hybrid DFT (HSE06) run on wurtzite GaN containing 8.33 at.% boron relative to total cations, stress-free, Ga44B4N48 SQS supercell, one configuration (remark: not checked against measurements) finished: basal-plane static dielectric constant at fixed strain = 9.44, static k value along c at fixed strain = 10.59